According to HISS, missing O atom with F added, near the boundary of amorphous Al2O3 on amorphous InGaZnO4 (1.5 Å into the amorphous InGaZnO4 from interface 1) (remark: one site in one model; shallow levels aren't counted) has a stable charge across the gap of amorphous InGaZnO4 of 1 e.
At the r²SCAN level, a substitutional chlorine impurity (Cl_O) in low-density (5.53 g cm⁻³) amorphous InGaZnO4 (charge +1, as a chloride ion, with Cl bonded to In at 2.50 Å, In at 2.80 Å) (remark: a learned potential made the glass) shows a highest harmonic wavenumber of the defect's atoms, with the host held of 272 cm-1 and a Bader charge of that Cl of -0.69 e.
At the CCSD(T)//ωB97X-D3(BJ) level, the gas-phase ion-pair dissociation e⁻ + CClI3 → CI3⁺ + Cl⁻ + e⁻ (remark: not checked against measurements) shows a thermochemical threshold energy at 0 K of 6.69 eV.
At the r²SCAN level, a Ga atom (bonded to 4 O; 3.76 Å from the defect) (the higher in shift of 2 such) at interstitial H (charge -1; as H on metal; nearest metals In at 1.9 Å, In at 2.0 Å, In at 3.2 Å, In at 3.4 Å and In at 3.5 Å) in amorphous In-Ga oxide (In:Ga = 3:1) (remark: not checked against measurements; a learned potential made the glass; usually not the lowest form at this charge; without the cell's charged background, about 0.2 eV higher per unit of positive charge; with the core hole its sign may differ) shows an initial-state Ga 1s binding-energy shift (relative to its element's mean in the defect-free film) of -0.24 eV and an initial-state Ga 1s binding-energy shift (relative to the same atom without the defect) of 0.02 eV.